the Si dopant in an asymmetrical Σ9 [1-10] (111)/(-1-15) tilt grain boundary of FCC Cu (one solute atom per 1.00 nm²) was studied in DFT-PBEsol (remark: only its sign in r2SCAN was checked against measurements), where its ΔW_sep per solute atom (Rice-Wang), as-cleaved solute site, negative for embrittlement equals -0.08 eV.